Compound & Space group & System & Functional & Remark & Conduction-band effective mass [m_0] & experiment \\
\hline
GeSi2N4 & Cc & -0.75% biaxial strain in the (001) plane & DFT (PBEsol) & - & 0.58 & - \\
LaTaO4 & P2/c & -1% uniaxial strain along [001] & DFT (PBEsol) & - & 1.56 & - \\
Ge1 Hf2 O8 Sn1 & No. 71 & (001) in-plane biaxial strain of -0.8% & DFT (PBE) & - & 0.34 & - \\
3C-SiC & F-43m & +2.4% uniaxial strain along [001] & DFT-LDA & - & 0.30 & unstrained SiC (zincblende, F-43m): electron mass = 0.31 m_e \\
SnGe3O8 & Immm & -2.4% uniaxial strain along [010] & PBE+D3 & - & 0.20 & - \\
O5 Sb1 Ta1 & No. 107 & - & LAK & - & 0.86 & - \\
Mg1 O4 Sn1 Zn2 & No. 111 & under uniaxial strain of +1.6% in the [001] direction & DFT (PBEsol) & doubtful & 0.41 & - \\
Cu2 Ge1 Pb1 S4 & No. 82 & (001) in-plane biaxial strain of +2.4% & r2SCAN meta-GGA & doubtful & 0.39 & - \\
Cd1 O6 V2 & No. 12 & - & DFT (PBEsol) & - & 3.60 & - \\
Al1 B1 N2 & No. 8 & (001) in-plane biaxial strain of +0.5% & PW91 & - & 0.76 & - \\
Al2 Nb1 O12 Sr4 Ta1 & No. 139 & - & DFT-LDA & doubtful & 0.40 & - \\
beta-NaS & No. 194 & (0001) in-plane biaxial strain of +3% & DFT (PBE) & - & 0.63 & - \\
BaSrZr2O6 & Amm2 & -1.2% uniaxial strain along [001] & DFT-LDA & - & 0.55 & - \\
Ba1 O6 Pb1 Zr2 & No. 25 & - & DFT-LDA & - & 0.66 & - \\
wurtzite MgO & No. 186 & at 1.5 GPa & PW91 & - & 0.36 & - \\
Ge1 O6 Si2 & No. 21 & under uniaxial strain of +2% in the [001] direction & DFT (PBEsol) & - & 0.54 & - \\